DFT results

crystal  symmetry  system  theory  result
SiTe₂  Ibam  ε_biax = +1.5% in the (001) plane, all other strains zero  LDA  softest optical mode frequency at q = 0 (negative if unstable) 42.64 cm^-1
Cd₂SeTe₅Zn₄  P3m1  -  HSEsol  computed bandgap energy 1.08 eV
Hf₄S₆Se₄V  P3m1  using the Hf₄ZrS₆Se₄ cell parameters  PBEsol+DMFT  maximum long-time d-shell magnetic moment in the paramagnetic phase 1.200 Bohr magnetons; largest instantaneous d-shell moment m_inst 2.020 Bohr magnetons; QP mass enhancement 2.156
CO₂Ta₂W  Amm2  using the Ta₂WCN₂ cell parameters  HSE06  density of states within about 0.2 eV of the Fermi energy 0.397 states/eV per atom
ordered RbLiTe₀.₅Se₀.₅  Imma  uniaxially strained by +1% along [001]  PBEsol  energy difference ΔE with respect to the unstrained lattice 0.201 meV/atom; uniaxial stress (tension positive) 0.222 GPa
La₂Zn  C2/c  -  PBEsol  volume 27.5 Å3/atom
YCuOS  R-3m  -  MACE-MPA-0 (machine-learned potential)  ΔHf -2.06 eV/atom
TiW₃  C2/m  -  SevenNet-l3i5 (machine-learned potential)  volume 16.0 Å3/atom